{"compound": "YMnGa", "space_group": "P4/nmm", "method": "r²SCAN", "volume [Å³/atom]": 20.8}
{"compound": "HfMoFeCo3Al2", "space_group": "Pmm2", "method": "r²SCAN", "volume [Å³/atom]": 13.2}